First-principles data

Ti at the (20-21)[1-210] symmetric tilt grain boundary in hcp Ru, one solute atom per 0.72 nm² by PBEsol (remark: the same calculation in r2SCAN missed its lab check) -> segregation energy at the preferred site with respect to the substitutional position in bulk Ru (negative = exothermic) -0.50 eV
Ti at the coincidence interface of Ru(0001) with N-terminated wurtzite AlN(000-1), substituting for Ru 1.0 Å from the interface plane, one solute atom per 0.76 nm², matched at 4:3 surface cells, rotated by 30°, AlN strained by 0.5% and 0.5% by r2SCAN (remark: not checked against measurements; an idealized interface, with no sites tried inside the AlN) -> segregation energy relative to a substitutional site in bulk Ru (negative = favorable segregation) -0.78 eV
Mn at the Ru(0001)/O-terminated α-quartz SiO₂(0001) coincidence interface, most favourable interstitial site, a single solute atom per 0.82 nm², 13:4 in-plane cell ratio, misoriented by 13.9°, SiO₂ strained -0.9%/-0.9% by r2SCAN (remark: not checked against measurements; an idealized interface, with no sites tried inside the SiO2) -> segregation energy relative to a substitutional site in bulk Ru (negative = favorable segregation) -1.59 eV
P segregant at the N-terminated Ru(0001)/TiN(111) coincidence interface, substituting on the most compressed Ru site, one solute atom per 1.01 nm², matched at 16:13 surface cells, rotated by 13.9°, TiN strained by 0.3% and 0.3% by r2SCAN (remark: not checked against measurements; an idealized interface, with no sites tried inside the TiN) -> segregation energy relative to a substitutional site in bulk Ru (negative = favorable segregation) -0.72 eV
Al at the coincidence interface of Ru(0001) with β-Si3N4(0001), substituting on the most compressed Ru site, one solute atom per 1.58 nm², matched at 25:3 surface cells, rotated by 30°, Si3N4 strained by 2.6% and 2.6% by r2SCAN (remark: not checked against measurements; an idealized interface, with no sites tried inside the Si3N4) -> segregation energy relative to a substitutional site in bulk Ru (negative = favorable segregation) -0.35 eV
phosphorus segregated at the Ru(0001)∥Ta-terminated WC-type TaN(0001) coincidence interface, area per solute 1.01 nm², supercell with 16:13 surface cells, rotation angle 13.9°, in-plane strains in TaN of 2.2% and 2.2% by PBEsol (remark: not checked against measurements; an idealized interface, with no sites tried inside the TaN) -> segregation energy at the preferred site with respect to the substitutional position in bulk Ru (negative = exothermic) -1.42 eV
molybdenum at the coincidence-site-lattice interface between ruthenium (0001) and titanium (0001), area per solute 1.01 nm², surface cell ratio 16:13, relative rotation 13.9°, residual Ti strain 2.2% / 2.2% by PBEsol (remark: not checked against measurements; an idealized interface, with no sites tried inside the Ti) -> segregation energy at the preferred site with respect to the substitutional position in bulk Ru (negative = exothermic) -0.13 eV
Ta at the coincidence interface of Ru(0001) with bcc Ta(110), area per solute 0.76 nm², surface cell ratio 6:5, relative rotation 19.5°, residual Ta strain 0.2% / -1.8% by r2SCAN (remark: not checked against measurements; an idealized interface, with no sites tried inside the Ta) -> segregation energy at the preferred site with respect to the substitutional position in bulk Ru (negative = exothermic) -0.17 eV